Calculated properties

r²SCAN gives Sc2MgIn (space group Pmmm, no. 47) an EFG V_zz (Sc) of 0.91 ×10²¹ V/m², a Sc quadrupolar asymmetry parameter η_Q of 0.18, a size of the Sc NMR quadrupolar coupling C_Q of 4.85 MHz, a highest nuclear quadrupole resonance frequency of scandium of 1.03 MHz, an EFG V_zz (Mg) of 0.73 ×10²¹ V/m² and a Mg quadrupolar asymmetry parameter η_Q of 0.47.